Formula & Space group & Theory & Reflectance contrast between polarisations at 633 nm [points] & Mean imaginary relative permittivity ε″ due to interband transitions in the 800–2500 nm range & ⟨σ$_{abs}$⟩/V over the 700–1350 nm band for a small sphere in H₂O [μm² per μm³] & ⟨σ$_{abs}$⟩/V over the 400–700 nm band for a small sphere in H₂O [μm² per μm³] \\
\hline
YHfN2 & Fd-3m & r2SCAN & 0 & 5.5 & 2.6 & 46.5 \\
Sc$_5$Hf$_2$N$_7$ & C2/m & r2SCAN & 12 & 1.5 & 37.3 & 6.5 \\